Calculated properties

We ran DD-r2SCAN on the O_C–Si_C center in 4H-silicon carbide (P6_3mc, no. 186) (most favourable atomic arrangement for each defect charge) (remark: not checked against measurements) and found that its ΔV_rel (q = +2, EF = EV) is 15.0 Å3, its relaxation volume of the defect with charge +2, electron chemical potential at the CBM is 16.0 Å3, its ∂E^f/∂ε_biax, (001) plane, tensile ε > 0, q = +2, EF = VBM is -522 meV/%, its strain derivative of the defect formation energy for uniaxial stress along [100] (tensile strain positive), charge state +2, EF at the VBM, minimum over defect orientations is -233 meV/% and its max. dE_f/dε over orientations (uniaxial stress ∥ [100], tensile ε > 0, q = +2, EF = E_VBM) is -158 meV/%.
We ran HSE06 hybrid DFT on C_i in α-alumina (R-3c, no. 167) (most favourable atomic arrangement for each defect charge) (remark: not checked against measurements) and found that its relaxation volume in charge state 0 is 11.8 Å3, its slope of the defect formation energy versus biaxial strain in the (001) plane (tensile positive) for charge state 0 is -350 meV/%, its strain sensitivity of the defect formation energy under [100] uniaxial tensile stress, signed minimum over orientations (q = 0) is -168 meV/% and its strain derivative of the defect formation energy for uniaxial stress along [100] (tensile strain positive), charge state 0, maximum over defect orientations is -43 meV/%.
We ran r2SCAN meta-GGA on S on Si's site next to a vacancy of Si in diamond cubic Si (Fd-3m) (in its lowest form at each charge) and found that its ΔV_rel (q = +1, EF = EV) is -14.2 Å3, its relaxation volume of the defect with charge +1, electron chemical potential at the CBM is -17.0 Å3, its min. slope of formation energy vs. (001) biaxial tensile strain across orientational variants of the defect, q = +1, EF = VBM is 62 meV/%, its upper bound over defect orientations of the formation energy change per unit tensile biaxial strain in the (001) plane, charge +1, Fermi level at VBM is 202 meV/%, its strain derivative of the defect formation energy for uniaxial stress along [110] (tensile strain positive), charge state +1, EF at the VBM, minimum over defect orientations is -18 meV/% and its max. dE_f/dε over orientations (uniaxial stress ∥ [110], tensile ε > 0, q = +1, EF = E_VBM) is 207 meV/%.
We ran HSE06 hybrid DFT on B on Ga's site next to a vacancy of Ga in wurtzite GaN (P63mc) (in its lowest form at each charge) (remark: the spin is unsure; not checked against measurements) and found that its relaxation volume in charge state 0 is -9.8 Å3, its slope of the defect formation energy versus biaxial strain in the (001) plane (tensile positive) for charge state 0 is 156 meV/%, its strain sensitivity of the defect formation energy under [100] uniaxial tensile stress, signed minimum over orientations (q = 0) is 11 meV/% and its strain derivative of the defect formation energy for uniaxial stress along [100] (tensile strain positive), charge state 0, maximum over defect orientations is 81 meV/%.
We ran HSE06 hybrid DFT on the Be_Al–C_N center in AlN (aluminum nitride) (most favourable atomic arrangement for each defect charge) (remark: not checked against measurements) and found that its relaxation volume in charge state 0 is 1.0 Å3, its slope of the defect formation energy versus biaxial strain in the (001) plane (tensile positive) for charge state 0 is -39 meV/% and its strain derivative of the defect formation energy under uniaxial tension along [100], charge state 0 is -14 meV/%.
When the C_O–Ta_Hf center in o-hafnium oxide (Pca2_1, no. 29) (most favourable atomic arrangement for each defect charge) is calculated with r2SCAN meta-GGA (remark: not checked against measurements), the ΔV_rel (q = +3, EF = EV) is 4.3 Å3, the relaxation volume of the defect with charge +3, electron chemical potential at the CBM is 9.7 Å3, the ∂E^f/∂ε_biax, (001) plane, tensile ε > 0, q = +3, EF = VBM is -92 meV/% and the dE_f/dε (uniaxial stress ∥ [100], tensile ε > 0, q = +3, EF = E_VBM) is -45 meV/%.
When Cr on Zn's site in zinc-blende ZnS (F-43m) (in its lowest form at each charge) is calculated with r2SCAN meta-GGA (remark: not checked against measurements), the ΔV_rel (q = +1, EF = EV) is 3.7 Å3, the relaxation volume of the defect with charge +1, electron chemical potential at the CBM is 13.1 Å3, the min. slope of formation energy vs. (001) biaxial tensile strain across orientational variants of the defect, q = +1, EF = VBM is -43 meV/%, the upper bound over defect orientations of the formation energy change per unit tensile biaxial strain in the (001) plane, charge +1, Fermi level at VBM is -1 meV/%, the strain derivative of the defect formation energy for uniaxial stress along [110] (tensile strain positive), charge state +1, EF at the VBM, minimum over defect orientations is -44 meV/% and the max. dE_f/dε over orientations (uniaxial stress ∥ [110], tensile ε > 0, q = +1, EF = E_VBM) is 0 meV/%.
We ran r2SCAN meta-GGA on Hf on Ge's site next to P on Ge's site in α-quartz GeO2 (P3121) (in its lowest form at each charge) (remark: not checked against measurements) and found that its ΔV_rel (q = +1, EF = EV) is 7.9 Å3, its relaxation volume of the defect with charge +1, electron chemical potential at the CBM is 14.6 Å3, its ∂E^f/∂ε_biax, (001) plane, tensile ε > 0, q = +1, EF = VBM is -26 meV/%, its strain derivative of the defect formation energy for uniaxial stress along [100] (tensile strain positive), charge state +1, EF at the VBM, minimum over defect orientations is -35 meV/% and its max. dE_f/dε over orientations (uniaxial stress ∥ [100], tensile ε > 0, q = +1, EF = E_VBM) is 38 meV/%.